{"compound": "Sc2BiSe", "space_group": "R-3m, No. 166", "system": "in the In2BiSe lattice", "method": "rev-vdW-DF2", "remark": "without LO-TO splitting", "highest Γ-point phonon frequency [cm^-1]": 140}
{"compound": "HfPd6Zn", "space_group": "P4/mmm, No. 123", "system": "+0.75% isotropic strain within the (001) plane", "method": "SevenNet-0 (machine-learned potential)", "remark": "without LO-TO splitting", "highest Γ-point phonon frequency [cm^-1]": 171}
{"compound": "ordered InP0.5Sb0.5", "space_group": "Pmn21, No. 31", "method": "DFT (r2SCAN)", "remark": "without LO-TO splitting", "highest Γ-point phonon frequency [cm^-1]": 307}
{"compound": "Na2InSbI6", "space_group": "R3, No. 146", "method": "hybrid DFT (HSE06)", "remark": "without LO-TO splitting", "highest Γ-point phonon frequency [cm^-1]": 144}
{"compound": "Al6P5As", "space_group": "C222, No. 21", "method": "GFN1-xTB (tight binding)", "remark": "without LO-TO splitting", "highest Γ-point phonon frequency [cm^-1]": 403}
{"compound": "BaNi2Si2", "space_group": "C2/m, No. 12", "method": "DFT (PBEsol)", "remark": "without LO-TO splitting", "highest Γ-point phonon frequency [cm^-1]": 406}
{"compound": "ordered Sr0.5Ca0.5Al0.5Ga0.5", "space_group": "F-43m, No. 216", "method": "SevenNet-0 (machine-learned potential)", "remark": "without LO-TO splitting", "highest Γ-point phonon frequency [cm^-1]": 160}
{"compound": "Ru2AuAl3", "space_group": "Cmmm, No. 65", "method": "DFT (PBEsol)", "remark": "without LO-TO splitting", "highest Γ-point phonon frequency [cm^-1]": 344}